DFT results

Calculations on the (100) surface of Bi2O2Se (I4/mmm) (3.9 Å film) with PBEsol yield a mean nearest-neighbor separation of 2.265 Å, a height difference between the highest and lowest nuclei in the film of 1.960 Å and a shortest interatomic distance of 2.095 Å. Calculations on wurtzite zinc telluride(10-10) (P6<sub>3</sub>mc) (3.7 Å thick film) with PBEsol yield a mean nearest-neighbor separation of 2.564 Å, a height difference between the highest and lowest nuclei in the film of 1.871 Å and a shortest interatomic distance of 2.564 Å. With PBE, we obtain for a 2D sheet of Sn<sub>3</sub>S<sub>3</sub>Te<sub>2</sub>Se a mean nearest-neighbor separation of 2.717 Å, a geometric thickness (center to center of the outermost atoms) of 3.284 Å, an a-axis lattice constant of 6.715 Å, an average nearest-neighbor distance around Se (CN = 3) of 2.716 Å and an average nearest-neighbor distance around Te (CN = 3) of 2.917 Å. Calculations on hexagonal sodium bismuthide(0001) (P6<sub>3</sub>/mmc) (14.4 Å thick film) with r2SCAN yield a mean nearest-neighbor separation of 3.148 Å, a height difference between the highest and lowest nuclei in the film of 12.59 Å and a shortest interatomic distance of 3.119 Å. With PBE, we obtain for orthorhombic Pt<sub>2</sub>Pd<sub>4</sub>GeSi<sub>2</sub>(110) (Amm2) (5.2 Å thick film) a mean nearest-neighbor separation of 2.386 Å, a height difference between the highest and lowest nuclei in the film of 4.354 Å and a shortest interatomic distance of 2.328 Å. Calculations on brannerite-type cadmium metavanadate(010) (C2/m) (3.5 Å thick film) with PBEsol yield a mean nearest-neighbor separation of 1.750 Å, a height difference between the highest and lowest nuclei in the film of 2.545 Å and a shortest interatomic distance of 1.671 Å. With PBE, we obtain for orthorhombic CuZnS<sub>2</sub>(010) (Pmc2<sub>1</sub>) (19.5 Å thick film) a mean nearest-neighbor separation of 2.279 Å, a height difference between the highest and lowest nuclei in the film of 17.53 Å and a shortest interatomic distance of 2.227 Å. Calculations on the (10-10) surface of 2H-AuAlO2 (P63/mmc) (10.2 Å film) with PBE yield a mean nearest-neighbor separation of 1.964 Å, a height difference between the highest and lowest nuclei in the film of 9.484 Å and a shortest interatomic distance of 1.846 Å.